r2SCAN with a full core hole run on amorphous oxide of Ga and Zn in the atomic ratio 5:1, O atom (neighbours Ga at 1.79 Å (which has 4 O), Ga at 1.88 Å (4 O), Ga at 1.91 Å (5 O)), defect-free, quenched sample 2, 1 eV broadening, energy scale calibrated to ZnO's measured peak (remark: not checked against measurements; a learned potential made the glass) finished: peak cross-section of the O K-edge absorption (the only peak) = 1.52 Mb
r2SCAN with half a core hole run on melt-quenched amorphous InGaZnO4 (quench rate 270 K/ps), O atom (neighbours In at 2.05 Å (which has 5 O), In at 2.08 Å (6 O), In at 2.12 Å (6 O); 3.73 Å from the defect) at an O vacancy (charge 0; the missing O was bonded to 2 In and 1 Ga; nearest metals Ga at 1.1 Å, In at 2.0 Å, In at 3.0 Å, Zn at 3.2 Å and In at 3.6 Å), 1 eV broadening, energy scale calibrated to ZnO's measured peak (remark: not checked against measurements; a learned potential made the glass; includes a lasting rearrangement of the glass) finished: peak cross-section of the O K-edge absorption (1st of 3 peaks) = 1.07 Mb, peak cross-section of the O K-edge absorption (2nd of 3 peaks) = 0.79 Mb, peak cross-section of the O K-edge absorption (3rd of 3 peaks) = 0.88 Mb
LAK with a full core hole on r2SCAN geometries run on amorphous oxide of Ga and Zn in the atomic ratio 1:1, O atom (neighbours Ga at 1.85 Å (which has 4 O), Ga at 1.91 Å (4 O), Zn at 2.11 Å (4 O); 1.55 Å from the defect) at an O vacancy (charge +2; the missing O was bonded to 2 Ga and 2 Zn; nearest metals Ga at 1.8 Å, Ga at 2.0 Å, Zn at 2.1 Å, Zn at 2.6 Å and Zn at 3.4 Å), 1 eV broadening, energy scale calibrated to ZnO's measured peak (remark: not checked against measurements; a learned potential made the glass) finished: peak cross-section of the O K-edge absorption (1st of 2 peaks) = 1.28 Mb, peak cross-section of the O K-edge absorption (2nd of 2 peaks) = 0.52 Mb